- AuAl2 in Fm-3m, O trapped at a vacancy of Al, O next to 3 Al, one Au atom moved from its own site to a site of Al: RPBE on rescaled r2SCAN geometries (remark: not checked against measurements) E$_{b}$ of interstitial O to the vacancy (no ZPE, E$_{b}$ > 0 for attraction) 0.89 eV, trapping energy of interstitial oxygen at the vacancy (positive if trapping is favourable, including r2SCAN zero-point energy) 0.89 eV
- cubic Ni in Fm$\bar{3}$m, #225, vacancy-trapped oxygen, FM, O coordinated by 4 Ni: RPBE (remark: not checked against measurements) E$_{b}$ of interstitial O to the vacancy (no ZPE, E$_{b}$ > 0 for attraction) 1.20 eV, vacancy trapping energy of interstitial oxygen with zero-point correction (positive when trapping is favorable) 1.23 eV
- orthorhombic TiSi$_{2}$ in Cmcm, #63, O bound to the Ti vacancy, O adjacent to 3 Si: r2SCAN+rVV10 on rescaled r2SCAN geometries (remark: not checked against measurements) E$_{b}$ of interstitial O to the vacancy (no ZPE, E$_{b}$ > 0 for attraction) 1.05 eV, trapping energy of interstitial oxygen at the vacancy (positive if trapping is favourable, including r2SCAN zero-point energy) 1.06 eV
- RuSi in Pm-3m, O trapped at a vacancy of Si, O next to 1 Si: PBEsol on rescaled r2SCAN geometries (remark: not checked against measurements) E$_{b}$ of interstitial O to the vacancy (no ZPE, E$_{b}$ > 0 for attraction) 0.96 eV, trapping energy of interstitial oxygen at the vacancy (positive if trapping is favourable, including r2SCAN zero-point energy) 0.98 eV
- hexagonal Zr in P6$_{3}$/mmc, #194, vacancy-trapped oxygen, O adjacent to 5 Zr: PBEsol on rescaled r2SCAN geometries (remark: not checked against measurements; a site further from the vacancy may bind it more) E$_{b}$ of interstitial O to the vacancy (no ZPE, E$_{b}$ > 0 for attraction) -0.03 eV, trapping energy of interstitial oxygen at the vacancy (positive if trapping is favourable, including r2SCAN zero-point energy) -0.03 eV
- trigonal Ta$_{2}$N in P$\bar{3}$1m, #162, O bound to the N vacancy, energetically preferred N site, 6 Ta in the coordination shell of O: PBEsol on rescaled r2SCAN geometries (remark: not checked against measurements) E$_{b}$ of interstitial O to the vacancy (no ZPE, E$_{b}$ > 0 for attraction) 1.82 eV, trapping energy of interstitial oxygen at the vacancy (positive if trapping is favourable, including r2SCAN zero-point energy) 1.82 eV
- hexagonal Ti$_{5}$Si$_{3}$ in P6$_{3}$/mcm, #193, O bound to the Si vacancy, O adjacent to 3 Ti: r2SCAN (remark: not checked against measurements; a site further from the vacancy may bind it more) E$_{b}$ of interstitial O to the vacancy (no ZPE, E$_{b}$ > 0 for attraction) -0.75 eV, vacancy trapping energy of interstitial oxygen with zero-point correction (positive when trapping is favorable) -0.74 eV
- RhSi in Pnma, O trapped at a vacancy of Rh, O next to 3 Si: PBEsol on rescaled r2SCAN geometries (remark: not checked against measurements) E$_{b}$ of interstitial O to the vacancy (no ZPE, E$_{b}$ > 0 for attraction) 2.97 eV, trapping energy of interstitial oxygen at the vacancy (positive if trapping is favourable, including r2SCAN zero-point energy) 2.96 eV